First-principles data

C6H12BO4N2Br (P1); r2SCAN+rVV10; electrons per atom (filled shells, C 2p) 2.6; band centre from the valence band top (filled shells, C 2p) -5.08 eV; electrons per atom (filled shells, H 1s) 0.6; band centre from the valence band top (filled shells, H 1s) -5.57 eV; electrons per atom (filled shells, B 2p) 1.1; band centre from the valence band top (filled shells, B 2p) -6.74 eV
Ru3Sc3Ge2Si (P-62m); DFT (r2SCAN); electrons per atom (filled shells, Sc 3d) 1.9; band centre from the Fermi level (filled shells, Sc 3d) -2.43 eV; electrons per atom (filled shells, Ru 4d) 7.4; band centre from the Fermi level (filled shells, Ru 4d) -2.65 eV; electrons per atom (filled shells, Ge 4s) 1.4; band centre from the Fermi level (filled shells, Ge 4s) -9.25 eV